hcp Co (P63/mmc), dilute Zr solute by r2SCAN → heat of solution of Zr on Co's site 0.87 eV, heat of solution of Zr on Co's site at saturation 1.82 eV, change of volume by one atom of Zr on Co's site 9.2 Å³